Simulation summary

Bi2Sn2InPt7 (I4/mmm, tetragonal)
functional: DFT (r2SCAN)
ε_2^inter(0.5 eV): 92
ε_2^inter(0.75 eV): 41
ε_2^inter(1 eV): 33
ε_2^inter(1.25 eV): 27
ε_2^inter(1.5 eV): 28
ε_2^inter(2 eV): 25

Ga2AuPdBa (P4/nmm, tetragonal)
functional: DFT (r2SCAN)
ε_2^inter(3 eV): 5.6
ε_2^inter(5 eV): 5.1

Pd6Au2BP (R-3)
functional: DFT (r2SCAN)
ε_2^inter(3 eV): 13
ε_2^inter(5 eV): 7.1

AgPd2Fe (P4/mmm, tetragonal)
functional: DFT (r2SCAN)
ε_2^inter(0.5 eV): 42
ε_2^inter(0.75 eV): 34
ε_2^inter(1 eV): 24
ε_2^inter(1.25 eV): 22
ε_2^inter(1.5 eV): 19
ε_2^inter(2 eV): 22

Zn11Co2 (I-43m, cubic)
functional: DFT (r2SCAN)
ε_2^inter(3 eV): 26
ε_2^inter(5 eV): 5.8

YCu8Al4 (I4/mmm)
functional: DFT (r2SCAN)
ε_2^inter(3 eV): 13
ε_2^inter(5 eV): 7.1

Ba2Pt3ZnSi4 (P-4m2)
functional: DFT (r2SCAN)
ε_2^inter(3 eV): 6.7
ε_2^inter(5 eV): 7.2

Ce3Tl (Pm-3m)
functional: DFT (r2SCAN)
ε_2^inter(0.5 eV): 65
ε_2^inter(0.75 eV): 64
ε_2^inter(1 eV): 61
ε_2^inter(1.25 eV): 44
ε_2^inter(1.5 eV): 33
ε_2^inter(2 eV): 25

Mg3CuAg2In3 (P-62m)
functional: DFT (r2SCAN)
ε_2^inter(3 eV): 8.1
ε_2^inter(5 eV): 2.5

Rh2La3B2N3 (I4/mmm, tetragonal)
functional: DFT (r2SCAN)
ε_2^inter(0.5 eV): 4.5
ε_2^inter(0.75 eV): 2.8
ε_2^inter(1 eV): 2.4
ε_2^inter(1.25 eV): 4.0
ε_2^inter(1.5 eV): 5.0
ε_2^inter(2 eV): 9.0

CuTe (P-3m1)
functional: r²SCAN+rVV10
ε_2^inter(3 eV): 1.6
ε_2^inter(5 eV): 8.8

CaCrAs2 (R-3m)
functional: DFT (r2SCAN)
ε_2^inter(3 eV): 9.9
ε_2^inter(5 eV): 8.4

Cu6Ni6Sr (Immm, orthorhombic)
functional: DFT (r2SCAN)
ε_2^inter(0.5 eV): 86
ε_2^inter(0.75 eV): 52
ε_2^inter(1 eV): 35
ε_2^inter(1.25 eV): 30
ε_2^inter(1.5 eV): 23
ε_2^inter(2 eV): 17

In9Ag2Y3 (Immm, orthorhombic)
functional: DFT (r2SCAN)
ε_2^inter(0.5 eV): 71
ε_2^inter(0.75 eV): 48
ε_2^inter(1 eV): 44
ε_2^inter(1.25 eV): 34
ε_2^inter(1.5 eV): 34
ε_2^inter(2 eV): 26

zirconium monoarsenide (ZrAs) (R3m, rhombohedral)
functional: DFT (r2SCAN)
ε_2^inter(0.5 eV): 31
ε_2^inter(0.75 eV): 50
ε_2^inter(1 eV): 40
ε_2^inter(1.25 eV): 30
ε_2^inter(1.5 eV): 25
ε_2^inter(2 eV): 16

Mg5Au4In (P4/mmm)
functional: DFT (r2SCAN)
ε_2^inter(3 eV): 3.4
ε_2^inter(5 eV): 2.6